DFT results

| compound | space group | system | theory | remark | result |
|---|---|---|---|---|---|
| Br₂Cl₄Rb₂Ti | No. 139 | (100) surface plane, 14.3 Å slab | LDA | - | theoretical smallest direct gap 1.782 eV |
| Ca₂La₃Sn₃ | No. 193 | neutral vacant Sn site (Vac_Sn), periodic cell with 32 atoms | SCAN+rVV10 | doubtful: the average over energy may be far from the value at the Fermi level itself, and can even change the other way | density of states within about 0.4 eV of the Fermi level 0.585 states/eV per atom |
| BiGaGe₂Te₅ | No. 160 | neutral native Bi interstitial (Biᵢ), periodic cell with 36 atoms | LDA | - | density of states within about 0.4 eV of the Fermi level 0.348 states/eV per atom |
| L12 titanium trialuminide | No. 221 | Ga at the Al position (Ga_Al), on 1 of 48 sublattice sites | r2SCAN | - | density of states within about 0.4 eV of the Fermi level 0.501 states/eV per atom |
| Au₂Se₄SnSr | No. 23 | (010) surface plane, 11.8 Å slab | PBEsol | - | ionization potential 5.11 eV |
| CdBiS2Cl | C2/m | - | PET-OMAD-S (machine-learned potential) | without LO-TO splitting | highest zone-center phonon frequency 317 cm⁻¹ |
| B₄GaP₄Sb | No. 82 | neutral vacant Sb site (Vac_Sb), 40-atom supercell, elemental reference states | r2SCAN+D3(BJ) | - | formation energy 4.26 eV |
| La2PdCuGe2 | P-6m2 | (11-20) surface, 4.3 Å film | r2SCAN | - | density of states within about 0.2 eV of the Fermi level 1.000 states/eV per atom |